DFT results

HSE06 on r2SCAN geometries gives an O atom (bonded to 2 In and 2 Zn; 3.26 Å from the defect) at interstitial H (charge -1; as a hydroxyl; nearest metals Zn at 2.7 Å, In at 2.8 Å, Ga at 2.8 Å, In at 3.0 Å and Zn at 3.1 Å) in reduced-density amorphous InGaZnO4 (ρ = 5.24 g cm⁻³) (remark: such values missed their lab check; a learned potential made the glass; metals trap two of the electrons, and in HSE06 such forms are almost never as stable as charge +1; includes a lasting rearrangement of the glass) a ¹⁷O quadrupolar coupling constant C_Q of 1.43 MHz. LAK on r2SCAN geometries gives an O atom (bonded to 2 In and 1 Ga; 3.67 Å from the defect) at interstitial H (charge +1; as a hydroxyl; nearest metals In at 2.5 Å, In at 2.7 Å, In at 2.7 Å, In at 2.9 Å and In at 3.0 Å) in a-In-Ga-O (cation ratio In:Ga = 3:1) (remark: such values missed their lab check; a learned potential made the glass; includes a lasting rearrangement of the glass) a ¹⁷O quadrupolar coupling constant C_Q of 5.22 MHz.